{"formula": "Cs2GeSb2", "sg": "No. 15", "case": "point defect Sn_Ge, on 1 of 6 sublattice sites", "xc": "GGA-PBEsol", "substitution energy [eV]": -0.19}